- bare Mo(110) vs. methylated a-SiO2 as a SiOCH model (2.8 nm⁻² Si-CH3, 1.4 nm⁻² OH), initial uptake of MoCl5 after the inhibitor butanal (100 Pa; a full layer wherever it stays), p_precursor = 10 Pa: transition-state theory on rev-vdW-DF2//r2SCAN+rVV10 (no better than guessing on published processes) (remark: this method missed its lab check on sticking probabilities; first steps on ideal surfaces, not a film's selectivity; one patch of a glass that a learned potential made; the slab may have a lower form; this approach missed its lab check on selectivity; uptake on Mo(110) is rough) log10 of the uptake rate on Mo(110) over that on SiOCH (250 °C) -2.3